| Formula | Symmetry | Case | Theory | Remark | Hole mass (harmonic mean over directions) [m_e] |
|---|---|---|---|---|---|
| HgPbTe$_{2}$ | R3m | freestanding sheet, 1L | PW91 | - | 0.104 |
| Ga$_{2}$TeSe | P6$_{3}$mc | - | GLLB-SC | - | 0.292 |
| ZrMo2O8 | P-3m1 | sheet, 1 layer | PBE+D3(BJ) | doubtful | 5.828 |
| rhombohedral NbNaO$_{3}$ | R3c | - | DFT-PBEsol | doubtful | 3.334 |